DFT results

r2SCAN gives SnAu2Er2 (P42/mnm, no. 136) a Sn-site V_zz of 4.40 ×10²¹ V/m² and a η of the EFG at Sn of 0.00.
r2SCAN+rVV10 predicts that TaSe2 (C2/m, no. 12) has a Ta-site V_zz of -31.0 ×10²¹ V/m², a η of the EFG at Ta of 0.58, an unsigned quadrupole coupling constant (QCC) of Ta of 2374 MHz and a highest Ta NQR frequency of 491 MHz.
r2SCAN+rVV10 gives K2Ag2PuTe4 (C2/m) a K-site V_zz of -0.30 ×10²¹ V/m², a η of the EFG at K of 0.28, an unsigned quadrupole coupling constant (QCC) of K of 0.444 MHz, a highest K NQR frequency of 0.225 MHz, an Ag-site V_zz of -0.48 ×10²¹ V/m² and a η of the EFG at Ag of 0.05.
r2SCAN+rVV10 predicts that ZrY3K3Se8 (R-3m, no. 166) has a K-site V_zz of -1.59 ×10²¹ V/m², a η of the EFG at K of 0.24, an unsigned quadrupole coupling constant (QCC) of K of 2.32 MHz, a highest K NQR frequency of 1.17 MHz, an Y-site V_zz of 1.45 ×10²¹ V/m² and a η of the EFG at Y of 0.37.
r2SCAN predicts that Ru2YB2 (Fddd, no. 70) has an Y-site V_zz of -5.54 ×10²¹ V/m², a η of the EFG at Y of 0.42, a Ru-site V_zz of 10.7 ×10²¹ V/m², a η of the EFG at Ru of 0.72, an unsigned quadrupole coupling constant (QCC) of Ru of 119 MHz and a highest Ru NQR frequency of 32.9 MHz.
r2SCAN gives AlZr2ScC (P4/mmm, no. 123) a Sc-site V_zz of -10.0 ×10²¹ V/m², a η of the EFG at Sc of 0.00, an unsigned quadrupole coupling constant (QCC) of Sc of 53.4 MHz, a highest Sc NQR frequency of 11.4 MHz, a Zr-site V_zz of -25.0 ×10²¹ V/m² and a η of the EFG at Zr of 0.20.
r2SCAN gives Ir4Sr2GeSb3 (P-4m2, no. 115) a Sr-site V_zz of 1.86 ×10²¹ V/m², a η of the EFG at Sr of 0.19, an unsigned quadrupole coupling constant (QCC) of Sr of 13.7 MHz, a highest Sr NQR frequency of 2.28 MHz, a Ge-site V_zz of -6.97 ×10²¹ V/m² and a η of the EFG at Ge of 0.00.
r2SCAN predicts that Al3Ru2La2 (C2/m, no. 12) has a La-site V_zz of -11.5 ×10²¹ V/m², a η of the EFG at La of 0.50, an unsigned quadrupole coupling constant (QCC) of La of 57.4 MHz, a highest La NQR frequency of 12.0 MHz, a Ru-site V_zz of -12.5 ×10²¹ V/m² and a η of the EFG at Ru of 0.98.
r2SCAN predicts that C15 Fe2Ti has a Ti-site V_zz of 0.00 ×10²¹ V/m², a Fe-site V_zz of -6.53 ×10²¹ V/m² and a η of the EFG at Fe of 0.00.
r2SCAN gives LiMgAl3H12 (P21/c) a Li-site V_zz of 0.045 ×10²¹ V/m², a η of the EFG at Li of 0.54, an unsigned quadrupole coupling constant (QCC) of Li of 0.044 MHz, a highest Li NQR frequency of 0.023 MHz, a Mg-site V_zz of 0.21 ×10²¹ V/m² and a η of the EFG at Mg of 0.12.
r2SCAN predicts that Rh4ScCa (F-43m, no. 216) has a Ca-site V_zz of 0.00 ×10²¹ V/m², a Sc-site V_zz of 0.00 ×10²¹ V/m², a Rh-site V_zz of -2.88 ×10²¹ V/m² and a η of the EFG at Rh of 0.00.
r2SCAN+rVV10 predicts that La3ScSb5 (P63/mcm) has a La-site V_zz of 2.25 ×10²¹ V/m², a η of the EFG at La of 0.01, an unsigned quadrupole coupling constant (QCC) of La of 11.2 MHz, a highest La NQR frequency of 2.40 MHz, a Sc-site V_zz of -0.66 ×10²¹ V/m² and a η of the EFG at Sc of 0.00.
r2SCAN predicts that Ba2YB2O6Cl (P21/m, no. 11) has an Y-site V_zz of 1.65 ×10²¹ V/m², a η of the EFG at Y of 0.48, a Cl-site V_zz of -1.36 ×10²¹ V/m², a η of the EFG at Cl of 0.75, an unsigned quadrupole coupling constant (QCC) of Cl of 2.69 MHz and a highest Cl NQR frequency of 1.47 MHz.
r2SCAN predicts that RhSc2 (Fddd, no. 70) has a Rh-site V_zz of -16.3 ×10²¹ V/m² and a η of the EFG at Rh of 0.18.
r2SCAN gives In2Pt9Ti (P4/mmm, no. 123) a Ti-site V_zz of -0.26 ×10²¹ V/m², a η of the EFG at Ti of 0.00, an unsigned quadrupole coupling constant (QCC) of Ti of 1.53 MHz, a highest Ti NQR frequency of 0.328 MHz, an In-site V_zz of 1.38 ×10²¹ V/m² and a η of the EFG at In of 0.00.
r2SCAN+rVV10 gives C7H12INO (P-1) an O-site V_zz of -13.4 ×10²¹ V/m², a η of the EFG at O of 0.49, an unsigned quadrupole coupling constant (QCC) of O of 8.27 MHz, a highest O NQR frequency of 2.38 MHz, a N-site V_zz of -6.81 ×10²¹ V/m² and a η of the EFG at N of 0.42.